First-principles data

According to GGA-PBE, Ba₂YCu₅S₆ in C2/m (+1.5% (100) biaxial strain) has an average electron effective mass of 0.58 mₑ.
At the GLLB-SC level, W2SSeTe2 in P3m1 (remark: doubtful) shows an average electron effective mass of 0.60 mₑ.